Within DFT-r2SCAN, a neutral missing copper atom (site 3 of 4) in triclinic AgCu3In intermetallic (P-1) (30-atom supercell) is found to have an electronic DOS in a window of about ±0.4 eV centered on the Fermi energy of 0.296 states/eV per atom.